| formula | symmetry | system | functional | remark | result |
|---|---|---|---|---|---|
| C1 Co1 Zr1 | P-62m, no. 189 | (10-10) surface, film thickness 5.1 Å | r2SCAN+rVV10 | - | E_vac − E_F 3.45 eV |
| L12-ordered Au3Cu | - | Cd dopant on an Au site, site fraction 1/24 | TM | - | DOS near E_F (about ±0.4 eV) 0.307 states/eV per atom |
| In1 P1 Y2 | R-3m, no. 166 | - | SevenNet-0 (machine-learned potential) | - | ΔH_f -1.04 eV atom⁻¹ |
| Al5 Co1 | P-3m1, no. 164 | - | HSE06 hybrid DFT | doubtful: the cells may be in different spin or electronic states, so their differences needn't come from the stated change | magnetic moment 0.18 μ_B/atom |
| As2 Ga2 In1 Sb1 | Imm2, no. 44 | (1 0 0) surface, film thickness 8.4 Å | r2SCAN meta-GGA | - | electron affinity χ 3.78 eV |
| Mn1 Rh3 Sc2 | Cmmm, no. 65 | (1 0 0) surface, film thickness 8.7 Å | r2SCAN+rVV10 | - | magnetic moment 0.76 μ_B/atom |
| In1 Pt5 | - | thin (010)-oriented layer, approximately 12 Å thick | HSE06 hybrid DFT | - | E_vac − E_F 5.55 eV |
| L12 Fe3Ge | - | (3 1 1) surface, film thickness 4.3 Å | r2SCAN meta-GGA | doubtful: the cells may differ in a second way, such as a distortion that only some of them made, so their differences needn't come from the stated change | DOS near E_F (about ±0.2 eV) 0.581 states/eV per atom; near-E_F spin polarization -42.15 %; largest local magnetic moment (spin contribution) 2.977 Bohr magnetons |
| Au1 H1 S1 | Aem2, no. 39 | 2D slab, number of layers: 1 | DFT-LDA | doubtful: it includes the strain energy of another functional's geometry | ΔH_f -0.10 eV atom⁻¹ |
| YScRhNi | F-43m | neutral Sc-on-Rh antisite, 32-atom cell | BEEF-vdW | - | DOS near E_F (about ±0.4 eV) 0.728 states/eV per atom |
| Pb3 S1 Se4 Sn2 | I4/mmm, no. 139 | neutral Pb vacancy (next to 4 S and 2 Se), simulation box of 30 atoms | r2SCAN+rVV10 | - | calculated energy separation between the highest filled and lowest empty states 0.000 eV |
| rock-salt InP | - | Pt dopant on an In site, site fraction 1/16 | HSE06 hybrid DFT | doubtful: it includes the strain energy of another functional's geometry | ΔE_sub -1.08 eV |
| Br2 Cl1 Tl3 | Immm, no. 71 | (0 0 1) surface, film thickness 13.7 Å | GGA-PBEsol | - | ionization potential (IP) 5.41 eV |
| Ca2 Cu2 Mg1 | P-3m1, no. 164 | Pb dopant on a Mg site, site fraction 1/6 | r2SCAN+rVV10 | - | ΔE_sub -0.11 eV |
| orthorhombic KNbO3 | - | Bi dopant on a Nb site, site fraction 1/6 | BEEF-vdW | - | calculated widest band gap in the vicinity of the Fermi level 1.459 eV; calculated energy separation between the highest filled and lowest empty states 1.459 eV |
| Te4 V1 | - | 2D slab | GGA-PBEsol | - | E_vac − E_F 4.90 eV |